With r²SCAN, we obtain for the (211) surface of Ba16LaAg8Sc7O32 in I4/mmm a surface energy γ of 0.87 J m⁻². With r²SCAN, we obtain for a (011)-oriented CuAsSe surface in Pnma a surface energy γ of 0.40 J m⁻². With r²SCAN+rVV10, we obtain for a (10-1)-oriented CrTe16Se7O56 surface in Cm (treated as non-magnetic) a surface energy γ of 0.72 J m⁻². Calculations on a (11-1)-oriented Cd2Si2As3P surface in C2 with r²SCAN yield a surface energy γ of 0.67 J m⁻². Calculations on a (001)-oriented AgIn4GaSe8 surface in P-42m with r²SCAN+rVV10 (remark: may be polar) yield a surface energy γ of 0.41 J m⁻². With r²SCAN+U+rVV10, we obtain for a (001)-oriented CoAlO3 surface in P2_1/m (treated as non-magnetic) a surface energy γ of 0.58 J m⁻². Calculations on a (011)-oriented Sc2TeS2 surface in Immm with r²SCAN+rVV10 yield a surface energy γ of 0.51 J m⁻². With r²SCAN+rVV10, we obtain for a (001)-oriented Na2Pb2S3 surface in C2/m a surface energy γ of 0.27 J m⁻². Calculations on the (01-18) surface of Cr5Al2C3 in R-3m with r²SCAN yield a surface energy γ of 1.86 J m⁻². With r²SCAN, we obtain for a (110)-oriented Ti2VPd surface in Fm-3m a surface energy γ of 1.98 J m⁻². Calculations on a (012)-oriented Y4TlS2 surface in Cmcm with r²SCAN+rVV10 yield a surface energy γ of 1.20 J m⁻². Calculations on a (10-11)-oriented BaAgP surface in P6_3/mmc with r²SCAN yield a surface energy γ of 0.71 J m⁻². Calculations on the (201) surface of Nb2N3 in Pnma with r²SCAN yield a surface energy γ of 1.89 J m⁻². With r²SCAN, we obtain for a (2-1-12)-oriented CaNi2F6 surface in P-31m a surface energy γ of 0.71 J m⁻². Calculations on a (20-1)-oriented Y2Co3Si5 surface in C2/c with r²SCAN yield a surface energy γ of 1.60 J m⁻². Calculations on a (011)-oriented SrLaZnRuO6 surface in P2_1 with r²SCAN yield a surface energy γ of 1.17 J m⁻². With r²SCAN, we obtain for the (310) surface of Si4Se3S in Pmn21 (remark: perhaps lowered by a distortion) a surface energy γ of 0.10 J m⁻². Calculations on a (210)-oriented cubic sodium molybdate surface with r²SCAN yield a surface energy γ of 0.62 J m⁻². Calculations on the (100) facet of CaGeO3 (calcium metagermanate) in I4_1/a with r²SCAN yield a surface energy γ of 2.11 J m⁻². Calculations on a (110)-oriented SrPdSi surface in P2_13 with r²SCAN yield a surface energy γ of 1.09 J m⁻². With r²SCAN+rVV10, we obtain for a (311)-oriented half-Heusler MgPdSb surface a surface energy γ of 1.23 J m⁻². With r²SCAN, we obtain for a (110)-oriented HfTa4As4 surface in I4/m a surface energy γ of 1.07 J m⁻². Calculations on a (12-1)-oriented PrGd7Ga8O24 surface in Cm with r²SCAN yield a surface energy γ of 1.39 J m⁻². Calculations on a (11-20)-oriented CuGePSe surface in R3m with r²SCAN yield a surface energy γ of 0.56 J m⁻². With r²SCAN, we obtain for a (001)-oriented BaSm2FeTe5 surface in I4/mcm a surface energy γ of 0.41 J m⁻². Calculations on the (010) surface of GaAl3N4 in Cm with r²SCAN yield a surface energy γ of 2.37 J m⁻². Calculations on a (110)-oriented InGa3Sb4 surface in P-43m with r²SCAN+rVV10 yield a surface energy γ of 0.63 J m⁻². Calculations on a (101)-oriented CeRuB2 surface in Pnma with r²SCAN yield a surface energy γ of 1.79 J m⁻². Calculations on a (101)-oriented CaY2S4 surface in Pnma with r²SCAN yield a surface energy γ of 0.72 J m⁻². With r²SCAN, we obtain for the (010) surface of Fe4Ir3 in C2/m a surface energy γ of 2.47 J m⁻². Calculations on a (203)-oriented Ti2ZnAl surface in P4/mmm with r²SCAN yield a surface energy γ of 1.88 J m⁻². With r²SCAN, we obtain for the (110) surface of Y3Pd2Au3 in P4/mmm a surface energy γ of 1.06 J m⁻².